Calculated properties

Task: estimate the DFT-r2SCAN result for orthorhombic VFeP [Pnma].
Answer: states at the Fermi level per eV per atom of its element (V 3d) 0.39, states at the Fermi level per eV per atom of its element (Fe 3d) 0.27 and states at the Fermi level per eV per atom of its element (P 3p) 0.017

Task: estimate the r²SCAN+rVV10 result for orthorhombic Ba2CuS3 [Immm].
Answer: states at the Fermi level per eV per atom of its element (Ba 5d) 0.018, states at the Fermi level per eV per atom of its element (Cu 3d) 0.19 and states at the Fermi level per eV per atom of its element (S 3p) 0.13

Task: estimate the DFT-r2SCAN result for tetragonal Ca2Cu4Si3P [P4mm].
Answer: states at the Fermi level per eV per atom of its element (Ca 3d) 0.21, states at the Fermi level per eV per atom of its element (Cu 3d) 0.12, states at the Fermi level per eV per atom of its element (Si 3p) 0.38 and states at the Fermi level per eV per atom of its element (P 3p) 0.22

Q: What does DFT-r2SCAN give for hexagonal Sr5Mg19Si12 [P-62m]?
A: The states at the Fermi level per eV per atom of its element (Sr 4d) is 0.054 and the states at the Fermi level per eV per atom of its element (Si 3p) is 0.11.

Q: What does DFT-r2SCAN give for tetragonal Sc2ZrPt9 [P4/mmm]?
A: The states at the Fermi level per eV per atom of its element (Sc 3d) is 0.12, the states at the Fermi level per eV per atom of its element (Zr 4d) is 0.17 and the states at the Fermi level per eV per atom of its element (Pt 5d) is 0.60.

Task: estimate the DFT-r2SCAN result for RbNa6Hg4 [P-6m2].
Answer: states at the Fermi level per eV per atom of its element (Hg 5d) 0.005

Task: estimate the DFT-r2SCAN result for monoclinic Pa2Pu3ZrN6 [C2/m].
Answer: states at the Fermi level per eV per atom of its element (Pa 6d) 0.17, states at the Fermi level per eV per atom of its element (Pa 5f) 0.55, states at the Fermi level per eV per atom of its element (Pu 6d) 0.24, states at the Fermi level per eV per atom of its element (Pu 5f) 0.32, states at the Fermi level per eV per atom of its element (Zr 4d) 0.48 and states at the Fermi level per eV per atom of its element (N 2p) 0.028

Task: estimate the r²SCAN+rVV10 result for monoclinic Ca3Au2Sb2 [C2/m].
Answer: states at the Fermi level per eV per atom of its element (Ca 3d) 0.23, states at the Fermi level per eV per atom of its element (Au 5d) 0.055, states at the Fermi level per eV per atom of its element (Sb 5s) 0.021 and states at the Fermi level per eV per atom of its element (Sb 5p) 0.47